[r2SCAN+D4] C5H10N2Te2 [C2/c], external pressure of 6 GPa: computed smallest direct gap = 1.450 eV
[vdW-DF-cx] In2Cu3SnSb3 [Cm], +3% axial strain along [010] at fixed cross-section (remark: doubtful): density of states within about 0.2 eV of the Fermi level = 0.475 states/eV per atom
[hybrid DFT (HSE06)] Hf4AlC2Te [P-6m2]: density of states within about 0.2 eV of the Fermi level = 0.163 states/eV per atom
[DFT (LDA)] Zr6CrAs2 [P-62m] (remark: doubtful: it includes the strain energy of another functional's geometry): formation energy = -0.64 eV/atom
[DFT (r2SCAN)] CuAgCdGeSe2Te2 [P1], +2% axial strain along [010] at fixed cross-section: mean distance to the nearest neighbour = 2.528 Å, shortest distance from Ag to its first shell of neighbours = 2.646 Å, longest distance from Ag to its first shell of neighbours = 2.780 Å
[DFT (PBEsol)] MoPt3Si2 [P4/mmm]: formation energy = -0.28 eV/atom
[MACE-MPA-0 (machine-learned potential)] Sc3Nb3Rh4In6 [Amm2]: lowest optical phonon at the zone centre (negative if imaginary) = 26.26 cm⁻¹
[DFT (r2SCAN)] Ba3SrMn2O6 [C2]: density of states within about 0.4 eV of the Fermi level = 0.113 states/eV per atom, spin polarisation near the Fermi level = 0.81 %, largest spin moment on one atom = 3.492 μB
[DFT (PBEsol)] Cd4MgS4Te [Imm2] (remark: doubtful): hole mass (harmonic mean over directions) = 0.551 m_e
[hybrid DFT (HSE06)] MgSiO3 [P2_1/c]: mean electron effective mass = 0.43 m_e
[r2SCAN-L] Zr3Au2In [P4/mmm], +2% uniaxial strain along [001]: volume = 20.6 Å³/atom
[DFT (r2SCAN)] NiTi [P-3], +2.25% shear strain between [0001] and [1-100]: mean distance to the nearest neighbour = 2.463 Å, shortest distance from Ti to its first shell of neighbours = 2.388 Å, longest distance from Ti to its first shell of neighbours = 3.247 Å